Simulation summary

compound	symmetry	case	functional	remark	result
the reaction (CH3)2NNH2* → CH3N(CH2)NH2* + H* on Mo(110) precovered with 5.3 Br per nm²	-	1.12 nm² cell	harmonic transition-state theory on optB88-vdW//rev-vdW-DF2	the same calculation in rev-vdW-DF2 missed its lab check on clean surfaces' barriers; any barrier to entering the layer is left out; may be too fast, as any rise to the separated fragments isn't counted	log₁₀ of the reaction probability per gas-surface collision at 300 °C, without blocking by the layer -0.3
a shorted capacitor of wurtzite Al0.86B0.14N (0001) between N-ended TiN(111) electrodes	-	8 cation planes thick, ordered alloy with zigzag chains of the rarer cation, rock-salt TiN strained to fit the film, single domain	TASK on r2SCAN+rVV10 geometries	the same calculation in HSE06 missed its lab check; an electrode reconstructed; an interface reacted	Φn (P pointing away from the interface) 4.40 eV; electron injection barrier at the electrode to which the polarization points 4.43 eV; hole barrier Φh at the interface with negative bound polarization charge 1.75 eV; hole barrier Φh at the interface with positive bound polarization charge 1.72 eV
(110) BaTiO3/BaSnO3 perovskite SL	-	2 and 2 cation planes in turn, stress-free, space group Pma2, pseudocubic axes a ≤ b	DFT (LDA)	not checked against measurements; the cell is polar, so this may be a frozen ferroelectric's response	ionic polarisation using formal charges 11.1 μC/cm²
tetragonal SrTiO3	I4/mcm	Ir on Ti's site, charge +2, spin 3/2, about C1 symmetry, nucleus: O with 1 Ir at 1.89 Å, 1 Ti at 2.12 Å and 2 Sr at 2.67 to 2.77 Å, 1.89 Å from the atom with the most spin, mean of 2 alike	DD-PBE0 on HSE06 geometries	some of the distortion may be the host's own	¹⁷O hyperfine coupling (Axx + Ayy + Azz)/3 -4.37 MHz; axial component of the ¹⁷O hyperfine tensor, (A∥ − A_iso)/2 6.28 MHz; eQV_zz/h at the ¹⁷O nucleus -5.07 MHz; atomic spin population (Voronoi partitioning) 0.226 electrons